reaction Ru(C6H6)(chd)* + O* → Ru(chd)* + cyclo[CH(O)CHCHCHCHCH]* on Ru(10-15), chd: 1,3-cyclohexadiene / rev-vdW-DF2 (remark: this method missed its lab check; an earlier saddle may be higher) / activation energy Ea (reference: reactants adsorbed separately): 2.28 eV